amorphous-phase InGaZnO4, O atom (neighbours Ga at 1.86 Å (which has 4 O), Ga at 1.88 Å (4 O), In at 2.20 Å (5 O); 2.41 Å from the defect) at an O vacancy (charge +2; the missing O was bonded to 2 Ga and 1 Zn; nearest metals Ga at 1.6 Å, Zn at 1.9 Å, Zn at 2.5 Å, Ga at 2.8 Å and Zn at 3.1 Å) by LAK with a full core hole on r²SCAN geometries (remark: such values missed their lab check; a learned potential made the glass; includes a lasting rearrangement of the glass) → shift of the onset of the O K-edge absorption (relative to the same atom without the defect) 1.01 eV, shift of the centroid of the O K-edge absorption (relative to the same atom without the defect) 0.33 eV